Crystal, Space group, Case, Method, Remark, Computed G₀W₀ quasiparticle band gap [eV], observed
RbClF, I4/mmm, -, G₀W₀@r²SCAN, -, 6.47, -
orthorhombic BeSiN2, Pna21, atoms: as cut, G₀W₀@r²SCAN, -, 7.41, -
pyrochlore Y2Ti2O7, Fd-3m, atoms: as cut, G₀W₀@r²SCAN, -, 4.83, -
La6WO12, R-3, -, G₀W₀@r²SCAN, -, 5.01, -
Na2CO3, P63/mmc, -, G₀W₀@r²SCAN, -, 7.22, -
CdBeS2, Pna21, -, G₀W₀@r²SCAN, -, 4.07, -
K3SbSe3, P213, -, G₀W₀@r²SCAN, -, 3.95, -
CaGeO3, P21/c, -, G₀W₀@r²SCAN, -, 6.22, -
KSrDyWO6, F-43m, -, G₀W₀@r²SCAN, 4f levels left out, 4.47, -
cubic BaSnO3, -, -, G₀W₀@r²SCAN, -, 3.11, "band gap 3.0 eV (perovskite, approximate)"
Lu3SbO7, Cmcm, -, G₀W₀@r²SCAN, -, 5.17, -
ordered AlSb0.125As0.875, F-43m, -, G₀W₀@r²SCAN, -, 1.99, -